C15 SrRh₂ by r2SCAN => phonon contribution to the Helmholtz free energy (T = 50 K) 22 meV per atom, phonon contribution to the Helmholtz free energy (T = 100 K) 17 meV per atom, phonon contribution to the Helmholtz free energy (T = 200 K) -8 meV per atom, phonon contribution to the Helmholtz free energy (T = 298 K) -44 meV per atom, phonon contribution to the Helmholtz free energy (T = 600 K) -199 meV per atom, phonon contribution to the Helmholtz free energy (T = 1000 K) -464 meV per atom
NiAs-type nickel monotelluride by r2SCAN => phonon contribution to the Helmholtz free energy (T = 50 K) 22 meV per atom, phonon contribution to the Helmholtz free energy (T = 100 K) 17 meV per atom, phonon contribution to the Helmholtz free energy (T = 200 K) -7 meV per atom, phonon contribution to the Helmholtz free energy (T = 298 K) -43 meV per atom, phonon contribution to the Helmholtz free energy (T = 600 K) -197 meV per atom, phonon contribution to the Helmholtz free energy (T = 1000 K) -462 meV per atom
K2SrP2O6 in C2/m by r2SCAN => phonon contribution to the Helmholtz free energy (T = 50 K) 72 meV per atom, phonon contribution to the Helmholtz free energy (T = 100 K) 69 meV per atom, phonon contribution to the Helmholtz free energy (T = 200 K) 57 meV per atom, phonon contribution to the Helmholtz free energy (T = 298 K) 36 meV per atom, phonon contribution to the Helmholtz free energy (T = 600 K) -62 meV per atom, phonon contribution to the Helmholtz free energy (T = 1000 K) -246 meV per atom
BiZn2VO6 in P-1 by r2SCAN => phonon contribution to the Helmholtz free energy (T = 50 K) 62 meV per atom, phonon contribution to the Helmholtz free energy (T = 100 K) 60 meV per atom, phonon contribution to the Helmholtz free energy (T = 200 K) 48 meV per atom, phonon contribution to the Helmholtz free energy (T = 298 K) 28 meV per atom, phonon contribution to the Helmholtz free energy (T = 600 K) -70 meV per atom, phonon contribution to the Helmholtz free energy (T = 1000 K) -255 meV per atom
Ca3Al2As4 in Pnnm by r2SCAN => phonon contribution to the Helmholtz free energy (T = 50 K) 34 meV per atom, phonon contribution to the Helmholtz free energy (T = 100 K) 31 meV per atom, phonon contribution to the Helmholtz free energy (T = 200 K) 14 meV per atom, phonon contribution to the Helmholtz free energy (T = 298 K) -14 meV per atom, phonon contribution to the Helmholtz free energy (T = 600 K) -140 meV per atom, phonon contribution to the Helmholtz free energy (T = 1000 K) -368 meV per atom
Hf2ZrN4 in Cmcm by r2SCAN => phonon contribution to the Helmholtz free energy (T = 50 K) 67 meV per atom, phonon contribution to the Helmholtz free energy (T = 100 K) 65 meV per atom, phonon contribution to the Helmholtz free energy (T = 200 K) 56 meV per atom, phonon contribution to the Helmholtz free energy (T = 298 K) 39 meV per atom, phonon contribution to the Helmholtz free energy (T = 600 K) -48 meV per atom, phonon contribution to the Helmholtz free energy (T = 1000 K) -219 meV per atom
Ca₆MnO₈ in Fm3̄m by r²SCAN+U => phonon contribution to the Helmholtz free energy (T = 50 K) 60 meV per atom, phonon contribution to the Helmholtz free energy (T = 100 K) 60 meV per atom, phonon contribution to the Helmholtz free energy (T = 200 K) 52 meV per atom, phonon contribution to the Helmholtz free energy (T = 298 K) 37 meV per atom, phonon contribution to the Helmholtz free energy (T = 600 K) -47 meV per atom, phonon contribution to the Helmholtz free energy (T = 1000 K) -214 meV per atom
CoTeO₄ in P2₁/c by r²SCAN+U => phonon contribution to the Helmholtz free energy (T = 50 K) 72 meV per atom, phonon contribution to the Helmholtz free energy (T = 100 K) 71 meV per atom, phonon contribution to the Helmholtz free energy (T = 200 K) 63 meV per atom, phonon contribution to the Helmholtz free energy (T = 298 K) 49 meV per atom, phonon contribution to the Helmholtz free energy (T = 600 K) -30 meV per atom, phonon contribution to the Helmholtz free energy (T = 1000 K) -190 meV per atom
MnHC2O3 in P21/c by r2SCAN => phonon contribution to the Helmholtz free energy (T = 50 K) 133 meV per atom, phonon contribution to the Helmholtz free energy (T = 100 K) 131 meV per atom, phonon contribution to the Helmholtz free energy (T = 200 K) 124 meV per atom, phonon contribution to the Helmholtz free energy (T = 298 K) 110 meV per atom, phonon contribution to the Helmholtz free energy (T = 600 K) 42 meV per atom, phonon contribution to the Helmholtz free energy (T = 1000 K) -96 meV per atom
Y₂Cu₂O₂TeS in P4mm by r2SCAN => phonon contribution to the Helmholtz free energy (T = 50 K) 39 meV per atom, phonon contribution to the Helmholtz free energy (T = 100 K) 35 meV per atom, phonon contribution to the Helmholtz free energy (T = 200 K) 17 meV per atom, phonon contribution to the Helmholtz free energy (T = 298 K) -11 meV per atom, phonon contribution to the Helmholtz free energy (T = 600 K) -138 meV per atom, phonon contribution to the Helmholtz free energy (T = 1000 K) -365 meV per atom
Sr₂ZrO₄ in Pbam by r2SCAN => phonon contribution to the Helmholtz free energy (T = 50 K) 54 meV per atom, phonon contribution to the Helmholtz free energy (T = 100 K) 53 meV per atom, phonon contribution to the Helmholtz free energy (T = 200 K) 42 meV per atom, phonon contribution to the Helmholtz free energy (T = 298 K) 23 meV per atom, phonon contribution to the Helmholtz free energy (T = 600 K) -74 meV per atom, phonon contribution to the Helmholtz free energy (T = 1000 K) -260 meV per atom
6H-perovskite Ba₃ZnRu₂O₉ by r2SCAN => phonon contribution to the Helmholtz free energy (T = 50 K) 55 meV per atom, phonon contribution to the Helmholtz free energy (T = 100 K) 52 meV per atom, phonon contribution to the Helmholtz free energy (T = 200 K) 40 meV per atom, phonon contribution to the Helmholtz free energy (T = 298 K) 19 meV per atom, phonon contribution to the Helmholtz free energy (T = 600 K) -84 meV per atom, phonon contribution to the Helmholtz free energy (T = 1000 K) -277 meV per atom
güggenite (Cu₂MgO₃) by r2SCAN => phonon contribution to the Helmholtz free energy (T = 50 K) 62 meV per atom, phonon contribution to the Helmholtz free energy (T = 100 K) 61 meV per atom, phonon contribution to the Helmholtz free energy (T = 200 K) 52 meV per atom, phonon contribution to the Helmholtz free energy (T = 298 K) 36 meV per atom, phonon contribution to the Helmholtz free energy (T = 600 K) -50 meV per atom, phonon contribution to the Helmholtz free energy (T = 1000 K) -221 meV per atom
MgAg2In in Fm-3m by r2SCAN => phonon contribution to the Helmholtz free energy (T = 50 K) 20 meV per atom, phonon contribution to the Helmholtz free energy (T = 100 K) 13 meV per atom, phonon contribution to the Helmholtz free energy (T = 200 K) -16 meV per atom, phonon contribution to the Helmholtz free energy (T = 298 K) -56 meV per atom, phonon contribution to the Helmholtz free energy (T = 600 K) -223 meV per atom, phonon contribution to the Helmholtz free energy (T = 1000 K) -505 meV per atom
ScAuGe in F4̄3m by r2SCAN => phonon contribution to the Helmholtz free energy (T = 50 K) 29 meV per atom, phonon contribution to the Helmholtz free energy (T = 100 K) 25 meV per atom, phonon contribution to the Helmholtz free energy (T = 200 K) 5 meV per atom, phonon contribution to the Helmholtz free energy (T = 298 K) -26 meV per atom, phonon contribution to the Helmholtz free energy (T = 600 K) -165 meV per atom, phonon contribution to the Helmholtz free energy (T = 1000 K) -407 meV per atom
BaMg2Bi2 in P-3m1 by r²SCAN+rVV10 => phonon contribution to the Helmholtz free energy (T = 50 K) 22 meV per atom, phonon contribution to the Helmholtz free energy (T = 100 K) 15 meV per atom, phonon contribution to the Helmholtz free energy (T = 200 K) -12 meV per atom, phonon contribution to the Helmholtz free energy (T = 298 K) -51 meV per atom, phonon contribution to the Helmholtz free energy (T = 600 K) -214 meV per atom, phonon contribution to the Helmholtz free energy (T = 1000 K) -489 meV per atom
L12 Pd₃Sn in Pm3̄m by r2SCAN => phonon contribution to the Helmholtz free energy (T = 50 K) 23 meV per atom, phonon contribution to the Helmholtz free energy (T = 100 K) 17 meV per atom, phonon contribution to the Helmholtz free energy (T = 200 K) -7 meV per atom, phonon contribution to the Helmholtz free energy (T = 298 K) -43 meV per atom, phonon contribution to the Helmholtz free energy (T = 600 K) -196 meV per atom, phonon contribution to the Helmholtz free energy (T = 1000 K) -460 meV per atom
Li₂PtGa in F4̄3m by r2SCAN => phonon contribution to the Helmholtz free energy (T = 50 K) 44 meV per atom, phonon contribution to the Helmholtz free energy (T = 100 K) 41 meV per atom, phonon contribution to the Helmholtz free energy (T = 200 K) 25 meV per atom, phonon contribution to the Helmholtz free energy (T = 298 K) 0.0 meV per atom, phonon contribution to the Helmholtz free energy (T = 600 K) -117 meV per atom, phonon contribution to the Helmholtz free energy (T = 1000 K) -331 meV per atom
Mg₅CdO₆ in C2/m by r2SCAN => phonon contribution to the Helmholtz free energy (T = 50 K) 66 meV per atom, phonon contribution to the Helmholtz free energy (T = 100 K) 66 meV per atom, phonon contribution to the Helmholtz free energy (T = 200 K) 60 meV per atom, phonon contribution to the Helmholtz free energy (T = 298 K) 46 meV per atom, phonon contribution to the Helmholtz free energy (T = 600 K) -31 meV per atom, phonon contribution to the Helmholtz free energy (T = 1000 K) -189 meV per atom
MnGa in R3̄m by r2SCAN => phonon contribution to the Helmholtz free energy (T = 50 K) 30 meV per atom, phonon contribution to the Helmholtz free energy (T = 100 K) 27 meV per atom, phonon contribution to the Helmholtz free energy (T = 200 K) 8 meV per atom, phonon contribution to the Helmholtz free energy (T = 298 K) -22 meV per atom, phonon contribution to the Helmholtz free energy (T = 600 K) -156 meV per atom, phonon contribution to the Helmholtz free energy (T = 1000 K) -393 meV per atom
Na₃VO₃S in R3c by r2SCAN => phonon contribution to the Helmholtz free energy (T = 50 K) 55 meV per atom, phonon contribution to the Helmholtz free energy (T = 100 K) 52 meV per atom, phonon contribution to the Helmholtz free energy (T = 200 K) 39 meV per atom, phonon contribution to the Helmholtz free energy (T = 298 K) 17 meV per atom, phonon contribution to the Helmholtz free energy (T = 600 K) -89 meV per atom, phonon contribution to the Helmholtz free energy (T = 1000 K) -286 meV per atom
La₂OSe₂ in P2₁/c by r2SCAN => phonon contribution to the Helmholtz free energy (T = 50 K) 29 meV per atom, phonon contribution to the Helmholtz free energy (T = 100 K) 25 meV per atom, phonon contribution to the Helmholtz free energy (T = 200 K) 4 meV per atom, phonon contribution to the Helmholtz free energy (T = 298 K) -28 meV per atom, phonon contribution to the Helmholtz free energy (T = 600 K) -169 meV per atom, phonon contribution to the Helmholtz free energy (T = 1000 K) -415 meV per atom
PtN₂Se₂ in C2/m by r²SCAN+rVV10 => phonon contribution to the Helmholtz free energy (T = 50 K) 52 meV per atom, phonon contribution to the Helmholtz free energy (T = 100 K) 47 meV per atom, phonon contribution to the Helmholtz free energy (T = 200 K) 24 meV per atom, phonon contribution to the Helmholtz free energy (T = 298 K) -9 meV per atom, phonon contribution to the Helmholtz free energy (T = 600 K) -153 meV per atom, phonon contribution to the Helmholtz free energy (T = 1000 K) -399 meV per atom
SrS₄O₁₃ in C2/c by r2SCAN => phonon contribution to the Helmholtz free energy (T = 50 K) 97 meV per atom, phonon contribution to the Helmholtz free energy (T = 100 K) 95 meV per atom, phonon contribution to the Helmholtz free energy (T = 200 K) 84 meV per atom, phonon contribution to the Helmholtz free energy (T = 298 K) 68 meV per atom, phonon contribution to the Helmholtz free energy (T = 600 K) -14 meV per atom, phonon contribution to the Helmholtz free energy (T = 1000 K) -171 meV per atom
sodium chlorate in P2₁3 by r2SCAN => phonon contribution to the Helmholtz free energy (T = 50 K) 71 meV per atom, phonon contribution to the Helmholtz free energy (T = 100 K) 68 meV per atom, phonon contribution to the Helmholtz free energy (T = 200 K) 55 meV per atom, phonon contribution to the Helmholtz free energy (T = 298 K) 34 meV per atom, phonon contribution to the Helmholtz free energy (T = 600 K) -65 meV per atom, phonon contribution to the Helmholtz free energy (T = 1000 K) -250 meV per atom
Mo3B2 in P4/mbm by r2SCAN => phonon contribution to the Helmholtz free energy (T = 50 K) 61 meV per atom, phonon contribution to the Helmholtz free energy (T = 100 K) 60 meV per atom, phonon contribution to the Helmholtz free energy (T = 200 K) 51 meV per atom, phonon contribution to the Helmholtz free energy (T = 298 K) 35 meV per atom, phonon contribution to the Helmholtz free energy (T = 600 K) -53 meV per atom, phonon contribution to the Helmholtz free energy (T = 1000 K) -226 meV per atom
BaMg₂Hf₂O₇ in I4/mmm by r2SCAN => phonon contribution to the Helmholtz free energy (T = 50 K) 61 meV per atom, phonon contribution to the Helmholtz free energy (T = 100 K) 59 meV per atom, phonon contribution to the Helmholtz free energy (T = 200 K) 49 meV per atom, phonon contribution to the Helmholtz free energy (T = 298 K) 31 meV per atom, phonon contribution to the Helmholtz free energy (T = 600 K) -61 meV per atom, phonon contribution to the Helmholtz free energy (T = 1000 K) -240 meV per atom
dibarium nitride in R3̄m by r²SCAN+rVV10 => phonon contribution to the Helmholtz free energy (T = 50 K) 23 meV per atom, phonon contribution to the Helmholtz free energy (T = 100 K) 16 meV per atom, phonon contribution to the Helmholtz free energy (T = 200 K) -11 meV per atom, phonon contribution to the Helmholtz free energy (T = 298 K) -49 meV per atom, phonon contribution to the Helmholtz free energy (T = 600 K) -209 meV per atom, phonon contribution to the Helmholtz free energy (T = 1000 K) -482 meV per atom
dicalcium ferrite in Pnma by r²SCAN+U => phonon contribution to the Helmholtz free energy (T = 50 K) 61 meV per atom, phonon contribution to the Helmholtz free energy (T = 100 K) 59 meV per atom, phonon contribution to the Helmholtz free energy (T = 200 K) 50 meV per atom, phonon contribution to the Helmholtz free energy (T = 298 K) 34 meV per atom, phonon contribution to the Helmholtz free energy (T = 600 K) -56 meV per atom, phonon contribution to the Helmholtz free energy (T = 1000 K) -230 meV per atom
YCo₂Si₂ in I4/mmm by r2SCAN => phonon contribution to the Helmholtz free energy (T = 50 K) 49 meV per atom, phonon contribution to the Helmholtz free energy (T = 100 K) 48 meV per atom, phonon contribution to the Helmholtz free energy (T = 200 K) 37 meV per atom, phonon contribution to the Helmholtz free energy (T = 298 K) 18 meV per atom, phonon contribution to the Helmholtz free energy (T = 600 K) -81 meV per atom, phonon contribution to the Helmholtz free energy (T = 1000 K) -271 meV per atom
Ca₂ZnAsP in Cmc2₁ by r2SCAN => phonon contribution to the Helmholtz free energy (T = 50 K) 32 meV per atom, phonon contribution to the Helmholtz free energy (T = 100 K) 29 meV per atom, phonon contribution to the Helmholtz free energy (T = 200 K) 12 meV per atom, phonon contribution to the Helmholtz free energy (T = 298 K) -17 meV per atom, phonon contribution to the Helmholtz free energy (T = 600 K) -146 meV per atom, phonon contribution to the Helmholtz free energy (T = 1000 K) -376 meV per atom
Zn₄B₆O₁₂Te in I4̄3m by r2SCAN => phonon contribution to the Helmholtz free energy (T = 50 K) 103 meV per atom, phonon contribution to the Helmholtz free energy (T = 100 K) 102 meV per atom, phonon contribution to the Helmholtz free energy (T = 200 K) 96 meV per atom, phonon contribution to the Helmholtz free energy (T = 298 K) 85 meV per atom, phonon contribution to the Helmholtz free energy (T = 600 K) 23 meV per atom, phonon contribution to the Helmholtz free energy (T = 1000 K) -110 meV per atom